- W2Cr2CN3 (P-6m2), Mo substituting for W, 25% Mo: r2SCAN+rVV10 density of states within about 0.4 eV of the Fermi level 0.551 states/eV per atom
- InGeGaTe3 (No. 156), neutral vacant Te site (Va_{Te}) (next to 3 Ga and 3 In), 24-atom supercell: r2SCAN density of states within about 0.4 eV of the Fermi level 0.361 states/eV per atom
- Pd5CuIn2 (Pbam): optB88-vdW density of states within about 0.4 eV of the Fermi level 0.368 states/eV per atom
- rock-salt titanium carbide: r2SCAN+SOC density of states within about 0.4 eV of the Fermi level 0.126 states/eV per atom
- Fe2CoNi9 (P4/mmm), Mn substituting for Co, 1 in 4: r2SCAN+rVV10 density of states within about 0.4 eV of the Fermi level 0.713 states/eV per atom, spin polarisation near the Fermi level -61.74 %, net spin moment of the cell 59.95 μB, largest spin moment on one atom 3.635 μB
- Rh5Sc2P2 (No. 123): MGGAC density of states within about 0.4 eV of the Fermi level 0.496 states/eV per atom
- In3Ag (No. 221), neutral Ag on the In site (Ag_{In}) (8-fold site), 24-atom supercell: r2SCAN-L (remark: doubtful) density of states within about 0.4 eV of the Fermi level 0.405 states/eV per atom
- CuNi4La (No. 187), Au on the Cu site (Au_{Cu}), 1 in every 6 substituted: r2SCAN+rVV10 density of states within about 0.4 eV of the Fermi level 0.776 states/eV per atom, spin polarisation near the Fermi level -44.28 %, net spin moment of the cell 6.642 μB, largest spin moment on one atom 0.356 μB